First-principles data

| Formula | Space group | Case | Method | Cell volume per atom [Å³/atom] |
|---|---|---|---|---|
| monoclinic CoO₄V | C2/m | - | r2SCAN+U+rVV10 | 11 |
| KPt6PbB2 | P6/mmm | - | r²SCAN | 16 |
| rhombohedral IrSiTe₃ | R-3 | - | vdW-DF3-opt2 | 26 |
| half-Heusler LiZnAs | F-43m | - | r²SCAN | 17 |
| TlAuTe | P213 | - | r2SCAN+rVV10 | 30 |
| tetragonal Ge₂Pt₂Th | P4/nmm | NM calculation | r²SCAN | 19 |
| rhombohedral Li₃PtTl | R3m | - | GGA-PBEsol | 16 |
| orthorhombic BaC₂N₂ | Pnma | - | r²SCAN | 19 |